Simulation summary

Q: What does GGA-PBEsol give for Ca1 Te4 Zn3 (space group Pm, monoclinic)?
A: The mean atomic volume is 31.3 Å³/atom.

Task: estimate the HSE result for ordered In₀.₅Al₀.₅P₀.₂₅Sb₀.₇₅ (space group R3m, rhombohedral) (biaxial ε_∥ = -1%, (0001) plane).
Answer: mean atomic volume 29.2 Å³/atom